DFT results

Calculations on tetragonal MgRb2SiTe4 [I-42m, #121] with derived from AMSET without the carriers' screening of phonons (r²SCAN's bands fitted to HSE06's, with spin-orbit coupling), and from the phonons' Boltzmann equation (r²SCAN) yield a p-type zT_max at 900 K with κ_lat extrapolated from 300 K of 0.75.

With derived from AMSET without the carriers' screening of phonons (r²SCAN's bands fitted to HSE06's, with spin-orbit coupling), and from the phonons' Boltzmann equation (r²SCAN), we obtain for rhombohedral ZrBa4O6 [R-3c, #167] a p-type zT_max at 900 K with κ_lat extrapolated from 300 K of 0.087.

With derived from AMSET without the carriers' screening of phonons (r²SCAN's bands fitted to HSE06's, with spin-orbit coupling), and from the phonons' Boltzmann equation (r²SCAN+rVV10), we obtain for rhombohedral TiGeO3 [R-3, #148] a p-type zT_max at 900 K with κ_lat extrapolated from 300 K of 0.067.

Calculations on orthorhombic ordered Mg0.75Zn0.25Se [Pmn21, #31] (temperature: 300) with derived from AMSET without the carriers' screening of phonons (r²SCAN's bands fitted to HSE06's, with spin-orbit coupling), and from the phonons' Boltzmann equation (r²SCAN+rVV10) yield a p-type zT_max at 900 K with κ_lat extrapolated from 300 K of 0.13.

Calculations on MgMoN2 [P63/mmc] with derived from AMSET without the carriers' screening of phonons (r²SCAN's bands fitted to HSE06's, with spin-orbit coupling), and from the phonons' Boltzmann equation (r²SCAN) yield a p-type zT_max at 900 K with κ_lat extrapolated from 300 K of 0.074.

With derived from AMSET without the carriers' screening of phonons (r²SCAN's bands fitted to HSE06's, with spin-orbit coupling), and from the phonons' Boltzmann equation (r²SCAN), we obtain for MgZn3O4 [Cm] a p-type zT_max at 900 K with κ_lat extrapolated from 300 K of 0.068.

With derived from AMSET without the carriers' screening of phonons (r²SCAN's bands fitted to HSE06's, with spin-orbit coupling), and from the phonons' Boltzmann equation (r²SCAN+U), we obtain for rhombohedral Nb3TiO6 [R-3, #148] a p-type zT_max at 900 K with κ_lat extrapolated from 300 K of 0.073.

With derived from AMSET without the carriers' screening of phonons (r²SCAN's bands fitted to HSE06's, with spin-orbit coupling), and from the phonons' Boltzmann equation (r²SCAN+rVV10), we obtain for monoclinic ScSbS3 [P21/m, #11] a p-type zT_max at 900 K with κ_lat extrapolated from 300 K of 0.276.

With derived from AMSET without the carriers' screening of phonons (r²SCAN's bands fitted to HSE06's, with spin-orbit coupling), and from the phonons' Boltzmann equation (r²SCAN), we obtain for ordered chalcopyrite zinc tin phosphide a p-type zT_max at 900 K with κ_lat extrapolated from 300 K of 0.45.

Calculations on orthorhombic AlSiCN [Pmn21, #31] (temperature: 900, bands: hse06, carriers: holes, doping: 19) with derived from AMSET without the carriers' screening of phonons (r²SCAN's bands fitted to HSE06's, with spin-orbit coupling), and from the phonons' Boltzmann equation (r²SCAN+rVV10) yield a p-type zT_max at 900 K with κ_lat extrapolated from 300 K of 0.0099.

Calculations on orthorhombic AlLa3S6 [Cmc21, #36] with derived from AMSET without the carriers' screening of phonons (r²SCAN's bands fitted to HSE06's, with spin-orbit coupling), and from the phonons' Boltzmann equation (r²SCAN) yield a p-type zT_max at 900 K with κ_lat extrapolated from 300 K of 0.178.

With derived from AMSET without the carriers' screening of phonons (r²SCAN's bands fitted to HSE06's, with spin-orbit coupling), and from the phonons' Boltzmann equation (r²SCAN), we obtain for Cu2Ga2SeS3 [C2] a p-type zT_max at 900 K with κ_lat extrapolated from 300 K of 0.65.

Calculations on orthorhombic InMg2PN4 [Pmn21, #31] with derived from AMSET without the carriers' screening of phonons (r²SCAN's bands fitted to HSE06's, with spin-orbit coupling), and from the phonons' Boltzmann equation (r²SCAN) yield a p-type zT_max at 900 K with κ_lat extrapolated from 300 K of 0.0338.

With derived from AMSET without the carriers' screening of phonons (r²SCAN's bands fitted to HSE06's, with spin-orbit coupling), and from the phonons' Boltzmann equation (r²SCAN), we obtain for BeGeN2 [Pna21] a p-type zT_max at 900 K with κ_lat extrapolated from 300 K of 0.054.

Calculations on rhombohedral InBi3Se6 [R3m, #160] with derived from AMSET without the carriers' screening of phonons (r²SCAN's bands fitted to HSE06's, with spin-orbit coupling), and from the phonons' Boltzmann equation (r²SCAN+rVV10) yield a p-type zT_max at 900 K with κ_lat extrapolated from 300 K of 0.42.

With derived from AMSET without the carriers' screening of phonons (r²SCAN's bands fitted to HSE06's, with spin-orbit coupling), and from the phonons' Boltzmann equation (r²SCAN+rVV10), we obtain for Cu2SnBr6 [R-3] a p-type zT_max at 900 K with κ_lat extrapolated from 300 K of 1.232.

Calculations on rhombohedral Ca2AsBr [R-3m, #166] with derived from AMSET without the carriers' screening of phonons (r²SCAN's bands fitted to HSE06's, with spin-orbit coupling), and from the phonons' Boltzmann equation (r²SCAN+rVV10) yield a p-type zT_max at 900 K with κ_lat extrapolated from 300 K of 0.529.

With derived from AMSET without the carriers' screening of phonons (r²SCAN's bands fitted to HSE06's, with spin-orbit coupling), and from the phonons' Boltzmann equation (r²SCAN), we obtain for orthorhombic magnesium germanium nitride a p-type zT_max at 900 K with κ_lat extrapolated from 300 K of 0.0168.

Calculations on orthorhombic NbCu3Te2Se2 [Cmm2, #35] with derived from AMSET without the carriers' screening of phonons (r²SCAN's bands fitted to HSE06's, with spin-orbit coupling), and from the phonons' Boltzmann equation (r²SCAN) yield a p-type zT_max at 900 K with κ_lat extrapolated from 300 K of 1.075.

With derived from AMSET without the carriers' screening of phonons (r²SCAN's bands fitted to HSE06's, with spin-orbit coupling), and from the phonons' Boltzmann equation (r²SCAN), we obtain for monoclinic TiGe2O6 [C2/c, #15] a p-type zT_max at 900 K with κ_lat extrapolated from 300 K of 0.1335.

Calculations on BeSnP2 [I-42d] with derived from AMSET without the carriers' screening of phonons (r²SCAN's bands fitted to HSE06's, with spin-orbit coupling), and from the phonons' Boltzmann equation (r²SCAN+rVV10) yield a p-type zT_max at 900 K with κ_lat extrapolated from 300 K of 0.374.

With derived from AMSET without the carriers' screening of phonons (r²SCAN's bands fitted to HSE06's, with spin-orbit coupling), and from the phonons' Boltzmann equation (r²SCAN), we obtain for Zn3Se2S [Cc] a p-type zT_max at 900 K with κ_lat extrapolated from 300 K of 0.263.

With derived from AMSET without the carriers' screening of phonons (r²SCAN's bands fitted to HSE06's, with spin-orbit coupling), and from the phonons' Boltzmann equation (r²SCAN+rVV10), we obtain for tetragonal Al2TeS2 [I41md, #109] a p-type zT_max at 900 K with κ_lat extrapolated from 300 K of 0.145.

Calculations on In3GaN4 [Cm] with derived from AMSET without the carriers' screening of phonons (r²SCAN's bands fitted to HSE06's, with spin-orbit coupling), and from the phonons' Boltzmann equation (r²SCAN) yield a p-type zT_max at 900 K with κ_lat extrapolated from 300 K of 0.112.

With derived from AMSET without the carriers' screening of phonons (r²SCAN's bands fitted to HSE06's, with spin-orbit coupling), and from the phonons' Boltzmann equation (r²SCAN+rVV10), we obtain for B4 magnesium selenide a p-type zT_max at 900 K with κ_lat extrapolated from 300 K of 0.099.

With derived from AMSET without the carriers' screening of phonons (r²SCAN's bands fitted to HSE06's, with spin-orbit coupling), and from the phonons' Boltzmann equation (r²SCAN+rVV10), we obtain for Ba3SbBO3 [P63/mmc] a p-type zT_max at 900 K with κ_lat extrapolated from 300 K of 0.369.

With derived from AMSET without the carriers' screening of phonons (r²SCAN's bands fitted to HSE06's, with spin-orbit coupling), and from the phonons' Boltzmann equation (r²SCAN), we obtain for orthorhombic Sr3As4 [Fdd2, #43] a p-type zT_max at 900 K with κ_lat extrapolated from 300 K of 0.769.

Calculations on tetragonal ordered Mg0.2Zn0.8Te [I-4, #82] (temperature: 900, bands: hse06, carriers: holes, doping: 19) with derived from AMSET without the carriers' screening of phonons (r²SCAN's bands fitted to HSE06's, with spin-orbit coupling), and from the phonons' Boltzmann equation (r²SCAN) yield a p-type zT_max at 900 K with κ_lat extrapolated from 300 K of 0.332.

Calculations on monoclinic Zn4P6S18 [C2/m, #12] with derived from AMSET without the carriers' screening of phonons (r²SCAN's bands fitted to HSE06's, with spin-orbit coupling), and from the phonons' Boltzmann equation (r²SCAN+rVV10) yield a p-type zT_max at 900 K with κ_lat extrapolated from 300 K of 0.276.

With derived from AMSET without the carriers' screening of phonons (r²SCAN's bands fitted to HSE06's, with spin-orbit coupling), and from the phonons' Boltzmann equation (r²SCAN+rVV10), we obtain for orthorhombic Zn2CdTe3 [Imm2, #44] (temperature: 300) a p-type zT_max at 900 K with κ_lat extrapolated from 300 K of 0.571.

With derived from AMSET without the carriers' screening of phonons (r²SCAN's bands fitted to HSE06's, with spin-orbit coupling), and from the phonons' Boltzmann equation (r²SCAN+rVV10), we obtain for chalcopyrite cadmium tin phosphide a p-type zT_max at 900 K with κ_lat extrapolated from 300 K of 0.69.

With derived from AMSET without the carriers' screening of phonons (r²SCAN's bands fitted to HSE06's, with spin-orbit coupling), and from the phonons' Boltzmann equation (r²SCAN+rVV10), we obtain for Ca2P2Se6 [P21/c] a p-type zT_max at 900 K with κ_lat extrapolated from 300 K of 0.477.